Calculated properties

gaseous SiPh(OMe)2, name: dimethoxo(phenyl)silicon by ωB97M-V//ωB97X-D3(BJ) -> Si 3p share of the orbital emptied by vertical ionization 42 %, Si 3s share of the orbital emptied by vertical ionization 19 %, O 2p share of the orbital emptied by vertical ionization 17 %, C 2p share of the orbital emptied by vertical ionization 13 %, share of the orbital emptied by vertical ionization that lies outside the free atoms' occupied shells 5 %, root-mean-square radius of the orbital emptied by vertical ionization 1.9 Å